First-principles data

Crystal, Space group, System, Functional, Remark, Result
Zn2Sn2As3Sb, C2, -0.8% biaxial strain in the (001) plane, PBEsol, without LO-TO splitting, highest zone-center phonon frequency 238 cm⁻¹
V2InN, P6_3/mmc, -, LDA, -, density of states within about 0.2 eV of the Fermi level 0.803 states/eV per atom
CsCl-type RhIn, Pm-3m, -2% biaxial strain in the (001) plane, HSE06, -, "density of states within about 0.2 eV of the Fermi level 0.262 states/eV per atom; mean Fermi velocity 8.214 10⁵ m/s; mean in-plane stress, positive in tension 0.356 GPa"
In2Al2PAs3, P-4m2, (110)-plane biaxial strain: -1%, HSE06, -, volume 24.6 Å³ per atom
CuPt-ordered Ga2AsSb, -, -, PBEsol, -, volume 25.7 Å³ per atom
Nb2CSb MAX phase, -, -, SevenNet-0 (machine-learned potential), -, volume 16.2 Å³ per atom
Au2CdPbS2Se2, Fmm2, at the lattice parameters of Ag2CdPbS2Se2, r2SCAN+D3(BJ), -, density of states within about 0.2 eV of the Fermi level 0.387 states/eV per atom
La4Al2O, I4/mmm, -, SevenNet-0 (machine-learned potential), without LO-TO splitting, highest zone-center phonon frequency 205 cm⁻¹
Pb2SnSTe2, P3m1, -, PBEsol, doubtful: the gap is so narrow that the bands may be inverted, mean electron effective mass 0.11 electron masses
Zn3CdS4, P6_3mc, -, BLYP, doubtful: it includes the strain energy of another functional's geometry, energy of mixing from CdS and ZnS in the P63mc structure 11.54 meV/atom
Hg4TeS3, P-43m, -, HSE06, -, calculated band gap 0.18 eV
GaAlAs2, P3m1, -, PBEsol, without LO-TO splitting, highest zone-center phonon frequency 354 cm⁻¹